Computed values

* N/Cu(111) adlayer system with atomic N, surface cell area 0.9 nm²: r²SCAN+rVV10//rev-vdW-DF2 (remark: the surface itself rearranges; at best metastable in rev-vdW-DF2; may be far too high, as forms that rebuild the surface were set aside) integral formation energy per adsorbate at 8.9 nm⁻², referred to gaseous N$_{2}$ 1.03 eV, integral formation energy per adsorbate at 11.1 nm⁻², referred to gaseous N$_{2}$ 1.32 eV
* dissociation of adsorbed SiFN(CH$_{3}$)$_{2}$ into adsorbed SiN(CH$_{3}$)$_{2}$ and F on the Ni/Si-terminated NiSi(111) surface: optB88-vdW//rev-vdW-DF2 (remark: the same calculation in rev-vdW-DF2 missed its lab check; the surface itself rearranges) activation energy (E$_{a}$) relative to the adsorbed reactant state 0.91 eV
* α-cristobalite SiO2(101) with 4.9 single silanols per nm², band of the C-C stretch of CH bonded to two C and Ru (mixed with the skeletal bend at Ru bonded to five C and two O; the lower in wavenumber of 2 such; one mode per cell) at the reacting site after the step O-H* + RuCp2 → O-Ru(C5H5)* + CpH, 1.6 nm² cell: DFT (PBEsol) (remark: not checked against measurements; the product may have lower forms) I$_{IR}$ per cell (E ⊥ surface) 6.5 km/mol
* TiSi$_{2}$ (titanium disilicide) (Fddd), Ru$_\text{Si}$, element-rich limits at μ$_{i}$ = μ$_{i}$(pure element) or where a vacancy formation energy reaches zero, other compounds neglected: r2SCAN meta-GGA (remark: not checked against measurements) Ru impurity formation energy in the Ti-rich limit, referenced to bulk Ru 0.46 eV, Ru impurity formation energy in the Si-rich limit, referenced to bulk Ru 1.25 eV
* bare CoSi$_{2}$(111) slab whose topmost trilayer is Si–Co–Si, C atom (in C8H21N2Si; bonded to 2 H, N and C; one of 4 alike) of reacted SiH2(NEt2)2 (split into C8H21N2Si (on Co and Si) and H (on Co)), adsorption density 0.91 nm⁻²: PBEsol ΔSCF on r²SCAN+rVV10 geometries (remark: its lab check passed, but had no case like this; other products may be lower) C 1s binding energy (referenced to the Fermi level, calibrated to one measured line) 285.96 eV
* the gas-phase ion-pair formation e⁻ + InMeF → InF⁻ + CH3⁺ + e⁻: r²SCAN-D4//ωB97X-D3(BJ) (remark: not checked against measurements) thermodynamic threshold (T = 0 K) 10.31 eV
* the second transition state in the aqueous cleavage of the Si-O bond of Si(OH)3-OSiH3 (a cluster model of SiO2) by water (helped by ethylenediamine), 3 further explicit waters, etchant at 1 mol/L, associative path; at this point: Si-O breaks: B3LYP-D4/C-PCM interatomic distance r(Si-O) for the bond to the departing group 2.220 Å, imaginary frequency magnitude 182 cm-1
* free-standing HfO$_{2}$ slab (parent phase: tetragonal P42/nmc, orientation: (100), cation layers: 8), H$_{2}$O adsorbed on both surfaces at 4 per 37 Å² each, indexed to lattice parameters 3.6, 3.6 and 5.2 Å: one-shot HSE06 on r²SCAN+rVV10 orbitals and geometries (remark: not checked against measurements; it may have no barrier to the lower form; only metastable) ΔE vs. bulk m-phase (P21/c) and free H$_{2}$O at 0 K 41.7 meV per cation
* (NH$_{2}$ + H)/AlN(10$\bar{1}$0) at full coverage (one NH$_{2}$ atop each surface Al, one H atop each surface N), band of the wag of CH2 bonded to C and N (2 modes per cell) at the reacting site after the step N-H* + Hf(NEtMe)4 → N-Hf(NEtMe)3* + HNEtMe, cell area 0.9 nm²: r²SCAN+rVV10 (remark: noisy force constants; the product may have lower forms) proportion of the band due to the named motion 71 %
* amorphous multicomponent oxide with In, Ga and Zn cations in a mole ratio of 3:1:2, O atom (bonded to 3 In and 1 Zn; 3.95 Å from the defect) at an O vacancy holding one H (charge +1; as H on metal; the missing O was bonded to 2 In, 1 Ga and 1 Zn; nearest metals In at 2.0 Å, In at 2.2 Å, Ga at 2.3 Å, Zn at 2.9 Å and Ga at 3.3 Å): r2SCAN meta-GGA (remark: not checked against measurements; a learned potential made the glass; without the cell's charged background, about 0.2 eV higher per unit of positive charge; with the core hole its sign may differ) initial-state contribution to the O 1s binding energy shift from the average over O atoms in the defect-free film 0.03 eV, initial-state O 1s core-level binding energy shift relative to the same atom in the defect-free structure -0.07 eV
* bare buckled-dimer Ge(100), p(2×2) cell, following HF adsorption to 3.1 × 10¹⁴ molecules cm⁻², 1.28 nm² surface cell: r²SCAN+rVV10 (remark: this method missed its lab check on level shifts) shift of the vacuum level from the unmodified surface, relative to the potential deep in the slab 0.98 eV
* bare TiN(100), tricarbonyl(trimethylenemethane)ruthenium adsorbed on a full inhibitor layer of butyltrihydroxysilane (bound by Si(nBu)(OH)3 → SiC4H11O3* + ½ H2; 5.6 per nm²), 1.78 nm² cell: rev-vdW-DF2//r²SCAN+rVV10 (remark: not checked against measurements; its electronic state is in doubt) adsorption energy for molecular (undissociated) adsorption, negative if favorable -0.32 eV
* dissociation of adsorbed CH$_{2}$CHCH$_{2}$ into adsorbed CH$_{2}$CHCH and H on Rh(111): r²SCAN+rVV10//rev-vdW-DF2 (remark: the same calculation in rev-vdW-DF2 missed its lab check; the slab's lower magnetic state isn't used) activation energy (E$_{a}$) relative to the adsorbed reactant state 0.50 eV
* amorphous InGaZnO$_{4}$ quenched at 3 K/ps, Zn atom (bonded to 5 O; 3.81 Å from the defect) at an O vacancy holding one H (charge +1; as H on metal; the missing O was bonded to 2 Ga and 1 Zn; nearest metals Ga at 1.7 Å, Zn at 1.8 Å, Ga at 2.1 Å, Zn at 3.6 Å and In at 3.6 Å): HSE06 on r²SCAN geometries (remark: such values missed their lab check; a learned potential made the glass; includes a lasting rearrangement of the glass) ⁶⁷Zn NMR quadrupolar coupling parameter C_Q -25.0 MHz
* fcc rhodium(111) electrodes sandwiching roughly 5 Å of melt-quenched TaN, lowest-energy sample out of 3 small ones, listed bottom-up, close-packed directions aligned, the two leads aligned: DFT (PBEsol) (remark: the same calculation in r2SCAN missed its lab check; a learned potential made the glass) minimum rigid work of separation over all cuts 4.08 J/m^2, relaxed W$_{sep}$, weakest rigid-cut plane 3.91 J/m^2, rigid W$_{sep}$ between the lower Rh and the TaN 5.77 J/m^2, unrelaxed separation work between the TaN and the overlying Rh 5.17 J/m^2
* LaTiGe3 (P63/mmc), r2SCAN structure: DFT (PBEsol) a-axis ρ₀λ figure of merit in the constant-mean-free-path approximation 36.4 ×10⁻¹⁶ Ω m², ρ₀λ product along c (constant mean free path approximation) 32.1 ×10⁻¹⁶ Ω m², ρλ (constant λ, from direction-averaged σ) 34.9 ×10⁻¹⁶ Ω m²
* amorphous gallium-zinc oxide (2:1 Ga:Zn), H atom (neighbours Ga at 1.74 Å (which has 4 O), Ga at 1.78 Å (4 O); nearest O at 2.50 and 2.57 Å) at an O vacancy holding two H (charge +2; as one H on metal and a hydroxyl; the missing O was bonded to 3 Ga; nearest metals Ga at 1.6 Å, Ga at 2.0 Å, Ga at 2.7 Å, Ga at 3.4 Å and Ga at 3.4 Å): LAK on r²SCAN geometries (remark: such values missed their lab check, which had only other elements; a learned potential made the glass; includes a lasting rearrangement of the glass) ²H quadrupole coupling constant C_Q 0.066 MHz, electric field gradient asymmetry parameter 0.20
* Cl on the O site of o-Hf$_{0.5}$Zr$_{0.5}$O$_{2}$ sandwiched between TiN(111) electrodes having 5.6 more O per nm², mixed Hf/Ti site (2 Hf, 3 Ti), 1.5 Å from the electrode's outermost plane at interface 1, 6.3×10¹³ cm⁻²: r2SCAN meta-GGA (remark: one site in one model) number of electrons donated to the metal gate by the defect, Bader partitioning 0.48, nearest-neighbour distance of the Cl atom (Cl–Ti) 2.35 Å, net Bader charge of the Cl atom -0.83 e
* the reaction MoO2I2* + Si* → MoO2I* + SiI* on Mo(110): r²SCAN+rVV10//rev-vdW-DF2 (remark: this method puts whole depositions too far uphill; a bond is so stretched that an adsorbate may be little more than its pieces) ΔE$_{r}$ (each adsorbed species calculated separately) 1.07 eV
* zinc-blende ZnS (F-43m), P on S's site, in its lowest form at each charge: r2SCAN meta-GGA (remark: not checked against measurements) transition level ε(0/-1) measured from the VBM 0.47 eV, pressure derivative of the (0/-1) level position above the valence-band maximum 0 meV/GPa, d[E$_{C}$ − ε(0/-1)]/dP 58 meV/GPa [experiment: ZnS (phase not stated): defect level above the valence band = 550 meV (for P, acceptor)]
* first reaction intermediate formed when the OH⁻ ion cleaves the Si-Ge bond of SiH$_{2}$F-GeH$_{3}$ (a model cluster for SiGe) in aqueous solution, 3 further explicit waters, etchant at 1 mol/L, associative path; at this point: adduct: ωB97M-V/SMD//B3LYP-D4 Wiberg bond index of the Si–Ge bond to the leaving group 0.92, partial charge on the central Si from IAO population analysis 0.96 e, leaving-germanium IAO charge 0.12 e, bond order (Wiberg) of the new Si–O linkage 0.52
* N on O's site in amorphous In-Ga-Zn oxide (In:Ga:Zn = 2:1:2), at an O site originally bonded to Zn at 1.98 Å, In at 2.08 Å, In at 2.09 Å: HSE06 hybrid DFT (remark: a learned potential made the glass; not checked against measurements, and a related check on crystals missed; a single hole may be bound too weakly; one site in one model) transition level ε(+1/0) measured down from the CBM 0.90 eV, transition level ε(0/-1) measured down from the CBM 0.53 eV, transition level ε(+1/0) measured from the VBM 1.34 eV, transition level ε(0/-1) measured from the VBM 1.71 eV
* amorphous multicomponent oxide with In, Ga and Zn cations in a mole ratio of 3:2:1, O vacancy (charge +1; the missing O was bonded to 1 In, 1 Ga and 1 Zn; nearest metals In at 2.2 Å, Ga at 2.5 Å, Zn at 2.6 Å, Zn at 2.7 Å and In at 3.4 Å): LAK on r²SCAN geometries (remark: not checked against measurements; a learned potential made the glass; it may ionize in a larger cell; this form is never the stable one in HSE06) In, Ga and H hyperfine-induced ESR width (SD of the full spectrum about its centre) 384.2 mT, standard deviation σ of the entire In, Ga and H hyperfine pattern in ESR after removing the nucleus with the largest contribution 60.9 mT, fractional spin participation ratio in a supercell of approximately 170 atoms 0.079
* Ga$_{2}$O$_{3}$ in the amorphous state, Ga atom (with a share of the trapped electrons; neighbours O at 1.91, 1.93 and 2.10 Å; nearest metal Ga at 2.48 Å; 3.69 Å from the defect) at interstitial H (charge -1; as a hydroxyl; nearest metals Ga at 2.4 Å, Ga at 2.7 Å, Ga at 3.6 Å, Ga at 3.7 Å and Ga at 3.7 Å): r2SCAN meta-GGA (remark: not checked against measurements; a learned potential made the glass; metals trap two of the electrons, and in HSE06 such forms are almost never as stable as charge +1; without the cell's charged background, about 0.2 eV higher per unit of positive charge; with the core hole its sign may differ) initial-state contribution to the Ga 1s binding energy shift from the average over Ga atoms in the defect-free film -0.22 eV, initial-state Ga 1s core-level binding energy shift relative to the same atom in the defect-free structure -0.35 eV